DFT results

AuIrZr<sub>2</sub> [No. 26]
functional: AM05
electronic density of states near the Fermi level (within about 0.2 eV): 0.639 states/eV per atom

MoNbTi<sub>6</sub> [No. 123]
functional: GGA-PBEsol
electronic density of states near the Fermi level (within about 0.2 eV): 1.535 states/eV per atom

Al<sub>3</sub>Cu<sub>2</sub>Gd [No. 191]
functional: PBEsol+U
electronic density of states near the Fermi level (within about 0.2 eV): 0.262 states/eV per atom
spin polarization ratio near the Fermi energy: 2.81 %
largest atomic spin magnetic moment: 6.919 Bohr magnetons

GeHf<sub>2</sub> [No. 140], [001] axis strained uniaxially by +1%
functional: HSE
remark: doubtful
electronic density of states near the Fermi level (within about 0.2 eV): 0.358 states/eV per atom

GeIr [No. 62], under 6 GPa pressure
functional: DFT-LDA
electronic density of states near the Fermi level (within about 0.2 eV): 0.525 states/eV per atom

Sc4Sb2PS [P4/mmm], on the lattice of Sc4Sb2PSe
functional: optB88-vdW
electronic density of states near the Fermi level (within about 0.2 eV): 0.305 states/eV per atom

Al<sub>2</sub>Cu<sub>3</sub>La [No. 191], keeping the LaAg<sub>3</sub>Al<sub>2</sub> lattice
functional: HSE
electronic density of states near the Fermi level (within about 0.2 eV): 0.547 states/eV per atom

Cs<sub>2</sub>F<sub>6</sub>NaZn [No. 225], biaxially strained by +1% in the (111) plane
functional: HSE03+SOC
remark: doubtful: the average over energy may be far from the value at the Fermi level itself, and can even change the other way
electronic density of states near the Fermi level (within about 0.2 eV): 0.875 states/eV per atom

Ag<sub>3</sub>AlCu<sub>3</sub> [No. 160]
functional: r²SCAN
electronic density of states near the Fermi level (within about 0.2 eV): 0.258 states/eV per atom

Ni<sub>2</sub>Ta<sub>3</sub> [No. 139]
functional: r²SCAN
electronic density of states near the Fermi level (within about 0.2 eV): 0.701 states/eV per atom

AlW<sub>7</sub> [No. 123]
functional: r²SCAN
electronic density of states near the Fermi level (within about 0.2 eV): 0.539 states/eV per atom

AuCuO<sub>2</sub> [No. 166]
functional: SCAN
electronic density of states near the Fermi level (within about 0.2 eV): 0.454 states/eV per atom
avg. Fermi velocity v<sub>F</sub>: 3.495 10⁵ m/s

Sb<sub>4</sub>Sc<sub>2</sub>Zn [No. 115], biaxially strained by -1.6% in the (001) plane
functional: GGA-PBEsol
remark: doubtful: the k-mesh, or the interpolation on it, may be too coarse
electronic density of states near the Fermi level (within about 0.2 eV): 0.321 states/eV per atom

Pt8Cu [I4/mmm]
functional: GGA-PBEsol
electronic density of states near the Fermi level (within about 0.2 eV): 1.288 states/eV per atom
VRH shear modulus G: 85.67 GPa
Young's modulus E in the Hill approximation: 232.9 GPa
C<sub>11</sub>: 401.9 GPa
C<sub>12</sub>: 192.2 GPa
C<sub>13</sub>: 235.7 GPa

GeTa<sub>2</sub> [No. 139]
functional: GGA-PBEsol
electronic density of states near the Fermi level (within about 0.2 eV): 0.485 states/eV per atom
avg. Fermi velocity v<sub>F</sub>: 5.371 10⁵ m/s
VRH shear modulus G: 96.45 GPa
Young's modulus E in the Hill approximation: 249.1 GPa
C<sub>11</sub>: 300.2 GPa
C<sub>12</sub>: 152.7 GPa

CoY<sub>3</sub>Zn<sub>2</sub> [No. 123]
functional: DFT-LDA
remark: doubtful
electronic density of states near the Fermi level (within about 0.2 eV): 0.855 states/eV per atom

Mn2CSb [P6_3/mmc]
functional: GGA-PBEsol
electronic density of states near the Fermi level (within about 0.2 eV): 0.812 states/eV per atom
spin polarization ratio near the Fermi energy: -30.32 %
C<sub>11</sub>: 203.2 GPa
C<sub>12</sub>: 99.80 GPa
C<sub>13</sub>: 23.78 GPa
C<sub>33</sub>: 73.93 GPa

BPt<sub>6</sub>V<sub>2</sub> [No. 225]
functional: GGA-PBEsol
electronic density of states near the Fermi level (within about 0.2 eV): 0.949 states/eV per atom
spin polarization ratio near the Fermi energy: 96.11 %
largest atomic spin magnetic moment: 2.105 Bohr magnetons

BaBiCaO<sub>6</sub>Sn [No. 216], under 3 GPa pressure
functional: OFR2
electronic density of states near the Fermi level (within about 0.2 eV): 0.104 states/eV per atom

N<sub>2</sub>NbTi [No. 166]
functional: GGA-PBEsol
electronic density of states near the Fermi level (within about 0.2 eV): 0.417 states/eV per atom
avg. Fermi velocity v<sub>F</sub>: 7.441 10⁵ m/s

CCrFe<sub>2</sub>Sn [No. 123], biaxially strained by -1% in the (001) plane
functional: HSE
electronic density of states near the Fermi level (within about 0.2 eV): 0.268 states/eV per atom
spin polarization ratio near the Fermi energy: 15.24 %
largest atomic spin magnetic moment: 2.295 Bohr magnetons

La<sub>5</sub>P<sub>4</sub>Sb [No. 12], +1% biaxial strain in (001), no Poisson relaxation
functional: GGA-PBEsol
remark: doubtful: the average over energy may be far from the value at the Fermi level itself, and can even change the other way
electronic density of states near the Fermi level (within about 0.2 eV): 0.161 states/eV per atom

Cu<sub>4</sub>MgTi<sub>3</sub> [No. 166]
functional: r²SCAN
electronic density of states near the Fermi level (within about 0.2 eV): 0.622 states/eV per atom
spin polarization ratio near the Fermi energy: -0.93 %
VRH shear modulus G: 45.56 GPa
Young's modulus E in the Hill approximation: 121.6 GPa
C<sub>11</sub>: 206.1 GPa
C<sub>12</sub>: 91.63 GPa

OPU [No. 129]
functional: r²SCAN
remark: doubtful
electronic density of states near the Fermi level (within about 0.2 eV): 0.641 states/eV per atom
spin polarization ratio near the Fermi energy: 59.40 %
VRH shear modulus G: 79.60 GPa
Young's modulus E in the Hill approximation: 197.5 GPa
C<sub>11</sub>: 217.1 GPa
C<sub>12</sub>: 78.90 GPa

Co<sub>4</sub>Pt<sub>3</sub>Ti [No. 139], under 9 GPa pressure
functional: DFT-LDA
electronic density of states near the Fermi level (within about 0.2 eV): 1.031 states/eV per atom
spin polarization ratio near the Fermi energy: -55.11 %
largest atomic spin magnetic moment: 1.210 Bohr magnetons

Zr6NiSe2 [P-62m]
functional: DFT-LDA
electronic density of states near the Fermi level (within about 0.2 eV): 0.648 states/eV per atom

Ni5Si [P-62m], on the lattice of Cu5Si
functional: r²SCAN
electronic density of states near the Fermi level (within about 0.2 eV): 1.441 states/eV per atom

HfTiW2C3 [Cm]
functional: GGA-PBEsol
electronic density of states near the Fermi level (within about 0.2 eV): 0.362 states/eV per atom

CSi<sub>7</sub> [No. 6], biaxially strained by +2% in the (100) plane
functional: GFN1-xTB (tight binding)
electronic density of states near the Fermi level (within about 0.2 eV): 0.033 states/eV per atom
ΔE vs. the undeformed cell: 8.318 meV/atom
half-trace of the in-plane stress tensor (compression negative): 3.304 GPa

Ga<sub>2</sub>Ti [No. 65]
functional: LAK
electronic density of states near the Fermi level (within about 0.2 eV): 0.373 states/eV per atom

V5Ge [P-62m], on the lattice of Ti5Ge
functional: DFT-LDA
electronic density of states near the Fermi level (within about 0.2 eV): 1.753 states/eV per atom

CoMnNi<sub>3</sub> [No. 107]
functional: HSE
electronic density of states near the Fermi level (within about 0.2 eV): 0.238 states/eV per atom
spin polarization ratio near the Fermi energy: -14.98 %
largest atomic spin magnetic moment: 3.880 Bohr magnetons